C-type scandium oxide, Mg substituting for Sc complexed with N substituting for O, lowest-energy configuration for each charge state / r2SCAN (remark: not checked against measurements) / charge-state +3 relaxation volume, Fermi level pinned to the valence band edge: 7.9 Å^3 / ΔV_rel (q = +3, EF = EC): 11.9 Å^3
α-quartz germanium dioxide (P3121), Mg substituting for Ge, lowest-energy configuration for each charge state / HSE06 (remark: not checked against measurements) / charge-state -1 relaxation volume, Fermi level pinned to the valence band edge: 10.7 Å^3 / ΔV_rel (q = -1, EF = EC): 1.7 Å^3
zinc-blende silicon carbide, Al substituting for Si complexed with Al substituting for Si, lowest-energy configuration for each charge state / HSEsol (remark: the pair may not be bound; not checked against measurements) / charge-state -2 relaxation volume, Fermi level pinned to the valence band edge: 7.8 Å^3 / ΔV_rel (q = -2, EF = EC): 8.6 Å^3 / lowest (most negative or least positive) strain derivative of the formation energy among defect orientations, (001) biaxial tension, charge state -2, Fermi level at the valence band maximum: -155 meV/% / maximum dE_f/dε over defect orientations for biaxial tensile strain in the (001) plane, q = -2, EF at the VBM: -143 meV/% / strain derivative of the defect formation energy for uniaxial stress along [110] (tensile strain positive), charge state -2, EF at the VBM, minimum over defect orientations: -82 meV/% / formation energy change per unit tensile strain under [110] uniaxial stress, highest value over orientations, q = -2, EF at the valence band maximum: -71 meV/%
theta-alumina, N substituting for O complexed with Si substituting for Al, lowest-energy configuration for each charge state / r2SCAN (remark: the pair may not be bound; not checked against measurements) / charge-state +2 relaxation volume, Fermi level pinned to the valence band edge: 2.5 Å^3 / ΔV_rel (q = +2, EF = EC): 16.9 Å^3 / dE_f/dε_∥ ((001) biaxial strain, tension positive, charge state +2, EF = E_VBM): -217 meV/% / ∂E_form/∂ε for [100] uniaxial loading with free lateral relaxation, tensile strain positive, charge +2, Fermi energy at the VBM: -128 meV/%
diamond-cubic germanium (Fd-3m), substitutional S atom complexed with a substitutional Sn atom, lowest-energy configuration for each charge state / DD-r2SCAN / charge-state +2 relaxation volume, Fermi level pinned to the valence band edge: 14.5 Å^3 / ΔV_rel (q = +2, EF = EC): 30.0 Å^3 / dE_f/dε_∥ ((001) biaxial strain, tension positive, charge state +2, EF = E_VBM): -87 meV/% / strain derivative of the defect formation energy for uniaxial stress along [110] (tensile strain positive), charge state +2, EF at the VBM, minimum over defect orientations: -47 meV/% / formation energy change per unit tensile strain under [110] uniaxial stress, highest value over orientations, q = +2, EF at the valence band maximum: -39 meV/%
hexagonal lanthanum oxide, Zr substituting for La complexed with the O self-interstitial, lowest-energy configuration for each charge state / HSE06 (remark: not checked against measurements) / charge-state +1 relaxation volume, Fermi level pinned to the valence band edge: 3.7 Å^3 / ΔV_rel (q = +1, EF = EC): 4.6 Å^3 / dE_f/dε_∥ ((001) biaxial strain, tension positive, charge state +1, EF = E_VBM): 50 meV/% / strain derivative of the defect formation energy for uniaxial stress along [100] (tensile strain positive), charge state +1, EF at the VBM, minimum over defect orientations: -35 meV/% / formation energy change per unit tensile strain under [100] uniaxial stress, highest value over orientations, q = +1, EF at the valence band maximum: 69 meV/%
Pt2Al3 (P-3m1), N at a vacancy of Pt near Pt on Al's site, replacing one 1a Al atom / r2SCAN / defect relaxation volume (180-site supercell): -2.4 Å^3 / nearest defect atom–Al distance: 1.85 angstrom / net atomic charge of the N defect atom from Bader analysis: -2.44 e
wurtzite AlN (P63mc), Ge on Al's site next to Sc on Al's site, in its lowest form at each charge / r2SCAN (remark: not checked against measurements) / charge-state -1 relaxation volume, Fermi level pinned to the valence band edge: 14.8 Å^3 / ΔV_rel (q = -1, EF = EC): 8.0 Å^3 / dE_f/dε_∥ ((001) biaxial strain, tension positive, charge state -1, EF = E_VBM): -346 meV/% / strain derivative of the defect formation energy for uniaxial stress along [100] (tensile strain positive), charge state -1, EF at the VBM, minimum over defect orientations: -137 meV/% / formation energy change per unit tensile strain under [100] uniaxial stress, highest value over orientations, q = -1, EF at the valence band maximum: -117 meV/%
cubic gallium arsenide, Ga on the As site complexed with N substituting for As, lowest-energy configuration for each charge state / HSE06 (remark: the spin is unsure) / relaxation volume in charge state 0: -24.8 Å^3 / lower bound over defect orientations of the formation energy change per unit tensile biaxial strain in the (001) plane, defect charge 0: 110 meV/% / maximum dE_f/dε over defect orientations for biaxial tensile strain in the (001) plane, charge state 0: 137 meV/% / lowest slope of formation energy vs. tensile strain among defect orientations, uniaxial stress along [110], charge 0: 29 meV/% / dE_f/dε for uniaxial stress ∥ [110] (ε > 0 in tension, q = 0, max. over orientations): 78 meV/%
zircon-type hafnium silicate, F substituting for O complexed with P substituting for Si, lowest-energy configuration for each charge state / DD-r2SCAN (remark: not checked against measurements) / relaxation volume in charge state 0: 2.0 Å^3 / biaxial strain coefficient of the formation energy, (001) plane, tensile strain positive, charge state q = 0: 12 meV/% / lowest slope of formation energy vs. tensile strain among defect orientations, uniaxial stress along [100], charge 0: -8 meV/% / dE_f/dε for uniaxial stress ∥ [100] (ε > 0 in tension, q = 0, max. over orientations): 20 meV/%
hafnium diboride (HfB2) (P6/mmm), Cl diffusing interstitially, at the highest-energy saddle point for 3D diffusion, Cl coordinated by 2 B / r2SCAN (remark: rough, from a coarse k-mesh) / relaxation volume ΔV_rel: 24.0 Å^3
bixbyite indium oxide, Hf substituting for In complexed with N substituting for O, lowest-energy configuration for each charge state / DD-r2SCAN (remark: the pair may not be bound; not checked against measurements) / charge-state +1 relaxation volume, Fermi level pinned to the valence band edge: 1.8 Å^3 / ΔV_rel (q = +1, EF = EC): 7.5 Å^3
zinc-blende ZnS (F-43m), Sn substituting for Zn, lowest-energy configuration for each charge state / HSE06 (remark: not checked against measurements) / relaxation volume in charge state 0: 22.2 Å^3 / biaxial strain coefficient of the formation energy, (001) plane, tensile strain positive, charge state q = 0: -86 meV/% / ∂E_form/∂ε for [110] uniaxial loading with free lateral relaxation, tensile strain positive, charge 0: -44 meV/%
alpha-quartz silica, C substituting for Si complexed with Mg substituting for Si, lowest-energy configuration for each charge state / HSE06 (remark: depends on the cell's size; not checked against measurements) / relaxation volume in charge state 0: -1.9 Å^3 / biaxial strain coefficient of the formation energy, (001) plane, tensile strain positive, charge state q = 0: -116 meV/% / lowest slope of formation energy vs. tensile strain among defect orientations, uniaxial stress along [100], charge 0: -66 meV/% / dE_f/dε for uniaxial stress ∥ [100] (ε > 0 in tension, q = 0, max. over orientations): -34 meV/%
ordered Hf0.5Zr0.5O2 (Pc), Sr substituting for Hf complexed with Y substituting for Hf, atomically ordered alloy, global-minimum geometry for each charge state q / DD-r2SCAN (remark: the pair may not be bound; not checked against measurements) / charge-state -3 relaxation volume, Fermi level pinned to the valence band edge: 24.0 Å^3 / ΔV_rel (q = -3, EF = EC): 17.5 Å^3 / dE_f/dε_∥ ((001) biaxial strain, tension positive, charge state -3, EF = E_VBM): -400 meV/% / ∂E_form/∂ε for [100] uniaxial loading with free lateral relaxation, tensile strain positive, charge -3, Fermi energy at the VBM: -44 meV/%
calcium fluoride (CaF2) (Fm-3m), interstitial Ge atom, at the global minimum of its migration energy profile / HSE06 (remark: not checked against measurements) / relaxation volume in charge state 0: 35.9 Å^3
zinc-blende AlAs (F-43m), vanadium (V, which isn't a vacancy) on Al's site, in its lowest form at each charge / r2SCAN (remark: not checked against measurements) / relaxation volume in charge state 0: 2.1 Å^3 / biaxial strain coefficient of the formation energy, (001) plane, tensile strain positive, charge state q = 0: -11 meV/% / ∂E_form/∂ε for [110] uniaxial loading with free lateral relaxation, tensile strain positive, charge 0: -5 meV/%
zinc-blende ZnSe (F-43m), As substituting for Se, lowest-energy configuration for each charge state / HSE06 (remark: not checked against measurements) / relaxation volume in charge state 0: 2.2 Å^3 / biaxial strain coefficient of the formation energy, (001) plane, tensile strain positive, charge state q = 0: -7 meV/% / lowest slope of formation energy vs. tensile strain among defect orientations, uniaxial stress along [110], charge 0: -17 meV/% / dE_f/dε for uniaxial stress ∥ [110] (ε > 0 in tension, q = 0, max. over orientations): 9 meV/%
diamond cubic silicon (Fd-3m), substitutional Pt atom complexed with an interstitial F atom, lowest-energy configuration for each charge state / DD-r2SCAN / charge-state +1 relaxation volume, Fermi level pinned to the valence band edge: 7.0 Å^3 / ΔV_rel (q = +1, EF = EC): 4.3 Å^3 / dE_f/dε_∥ ((001) biaxial strain, tension positive, charge state +1, EF = E_VBM): -55 meV/% / strain derivative of the defect formation energy for uniaxial stress along [110] (tensile strain positive), charge state +1, EF at the VBM, minimum over defect orientations: -85 meV/% / formation energy change per unit tensile strain under [110] uniaxial stress, highest value over orientations, q = +1, EF at the valence band maximum: 34 meV/%
rhombohedral lanthanum aluminate (R-3c), N substituting for O complexed with an O monovacancy, lowest-energy configuration for each charge state / r2SCAN (remark: rough, as the host's stress is far from linear; not checked against measurements) / charge-state +1 relaxation volume, Fermi level pinned to the valence band edge: 1.4 Å^3 / ΔV_rel (q = +1, EF = EC): 0.5 Å^3 / dE_f/dε_∥ ((001) biaxial strain, tension positive, charge state +1, EF = E_VBM): 2 meV/% / strain derivative of the defect formation energy for uniaxial stress along [100] (tensile strain positive), charge state +1, EF at the VBM, minimum over defect orientations: -60 meV/% / formation energy change per unit tensile strain under [100] uniaxial stress, highest value over orientations, q = +1, EF at the valence band maximum: 37 meV/%
α-beryllium oxide, interstitial S atom, at the global minimum of its migration energy profile / HSE06 (remark: not checked against measurements) / charge-state -2 relaxation volume, Fermi level pinned to the valence band edge: 31.5 Å^3 / ΔV_rel (q = -2, EF = EC): 15.5 Å^3
TiSi (Pnma), Ar trapped at a vacancy of Si, Ar next to 5 Ti and 2 Si / r2SCAN (remark: rough, from a coarse k-mesh) / relaxation volume ΔV_rel: 10.6 Å^3
ZnTe (F-43m), vacancy of Zn next to interstitial H, in its lowest form at each charge / HSE06 (remark: not checked against measurements) / relaxation volume in charge state 0: -4.9 Å^3 / lower bound over defect orientations of the formation energy change per unit tensile biaxial strain in the (001) plane, defect charge 0: -9 meV/% / maximum dE_f/dε over defect orientations for biaxial tensile strain in the (001) plane, charge state 0: 25 meV/% / lowest slope of formation energy vs. tensile strain among defect orientations, uniaxial stress along [110], charge 0: -15 meV/% / dE_f/dε for uniaxial stress ∥ [110] (ε > 0 in tension, q = 0, max. over orientations): 25 meV/%
tantalum diboride (TaB2) (P6/mmm), O diffusing interstitially, highest-energy transition state of (001) in-plane migration, O neighboring 2 B / r2SCAN (remark: the real crystal is probably full of vacancies, unlike this ideal one; rough, from a coarse k-mesh) / relaxation volume ΔV_rel: 12.5 Å^3
cubic diamond (carbon), substitutional Mg atom complexed with a substitutional Si atom, lowest-energy configuration for each charge state / HSE06 / charge-state +1 relaxation volume, Fermi level pinned to the valence band edge: 15.7 Å^3 / ΔV_rel (q = +1, EF = EC): 16.5 Å^3 / lowest (most negative or least positive) strain derivative of the formation energy among defect orientations, (001) biaxial tension, charge state +1, Fermi level at the valence band maximum: -878 meV/% / maximum dE_f/dε over defect orientations for biaxial tensile strain in the (001) plane, q = +1, EF at the VBM: -775 meV/% / strain derivative of the defect formation energy for uniaxial stress along [110] (tensile strain positive), charge state +1, EF at the VBM, minimum over defect orientations: -577 meV/% / formation energy change per unit tensile strain under [110] uniaxial stress, highest value over orientations, q = +1, EF at the valence band maximum: -221 meV/%
tantalum nitride (TaN) (P-62m), interstitial P atom, ground-state configuration, P substitutes on the N sublattice and kicks the N atom out, 5 N + 5 Ta nearest neighbours, N atoms displaced from ideal positions / r2SCAN (remark: rough, from a coarse k-mesh) / relaxation volume ΔV_rel: 17.1 Å^3
beta-gallium oxide (C2/m), Fe substituting for Ga complexed with Li substituting for Ga, lowest-energy configuration for each charge state / r2SCAN (remark: not checked against measurements) / relaxation volume in charge state 0: -0.6 Å^3
MgO (Fm-3m), Ga on Mg's site next to N on O's site, in its lowest form at each charge / r2SCAN (remark: not checked against measurements) / charge-state +1 relaxation volume, Fermi level pinned to the valence band edge: 2.3 Å^3 / ΔV_rel (q = +1, EF = EC): 12.1 Å^3
HfO2 (Pca21), Sr on Hf's site next to a vacancy of O, in its lowest form at each charge / HSE06 (remark: not checked against measurements) / charge-state -2 relaxation volume, Fermi level pinned to the valence band edge: 11.0 Å^3 / ΔV_rel (q = -2, EF = EC): 8.2 Å^3 / dE_f/dε_∥ ((001) biaxial strain, tension positive, charge state -2, EF = E_VBM): -189 meV/% / ∂E_form/∂ε for [100] uniaxial loading with free lateral relaxation, tensile strain positive, charge -2, Fermi energy at the VBM: -20 meV/%
tantalum hemicarbide (Ta2C) (P-3m1), interstitial B atom, alternative low-energy site, B kicks out a host C atom and occupies its site, coordinated by 6 Ta and 1 C, 0.11 Å from the nearest ideal C position, with host C displaced off-lattice / r2SCAN (remark: rough, from a coarse k-mesh) / relaxation volume ΔV_rel: 5.4 Å^3
wurtzite zinc oxide, Si substituting for Zn complexed with Sn substituting for Zn, lowest-energy configuration for each charge state / r2SCAN (remark: not checked against measurements) / charge-state +2 relaxation volume, Fermi level pinned to the valence band edge: 11.4 Å^3 / ΔV_rel (q = +2, EF = EC): 14.7 Å^3 / dE_f/dε_∥ ((001) biaxial strain, tension positive, charge state +2, EF = E_VBM): -76 meV/% / strain derivative of the defect formation energy for uniaxial stress along [100] (tensile strain positive), charge state +2, EF at the VBM, minimum over defect orientations: -32 meV/% / formation energy change per unit tensile strain under [100] uniaxial stress, highest value over orientations, q = +2, EF at the valence band maximum: 5 meV/%
titanium trialuminide (TiAl3) (I4/mmm), one Br atom captured by the Ti monovacancy, 3 Ti and 9 Al neighbouring Br, after migration of one Al from its own sublattice to that of Ti / r2SCAN (remark: rough, from a coarse k-mesh) / relaxation volume ΔV_rel: 7.2 Å^3